DFT results

Task: estimate the PBE result for a S substitutional on Sn (S_Sn) in ordered Si0.5Sn0.5 [Pmma] (1 in 16).
Answer: a 4.042 Å, cell length b 4.233 Å, unit-cell parameter c 6.333 Å, mean distance between the dopant and its 4 nearest neighbours 2.751 Å and volume change per atom -2.234 %

Task: estimate the EAM (force field) result for ordered Mo1.5W0.5Pt3Au3 [I4mm].
Answer: volume per atom 16.5 Å^3/atom